Computed values

Mo2Ru3Ni (P-6m2, hexagonal) by r²SCAN => computed band-gap energy 0.00 eV
Sc2TiPd3 (P2/m, monoclinic) by r²SCAN => computed band-gap energy 0.00 eV